| compound | space group | functional | shear modulus G [GPa] | elastic modulus [GPa] | Poisson coefficient | ρ [g/cm3] | hydrostatic bulk modulus [GPa] | universal anisotropy index (5G_V/GR + KV/KR − 6) |
|---|---|---|---|---|---|---|---|---|
| tetragonal Ho5Au2Sb | I4/mcm | DFT (r2SCAN) | 28.7 | 76.0 | 0.33 | 10.8 | 72.6 | 0.69 |
| cubic NbMo3 | Fm-3m | DFT (r2SCAN) | 107 | 280 | 0.31 | 9.80 | 249 | 0.43 |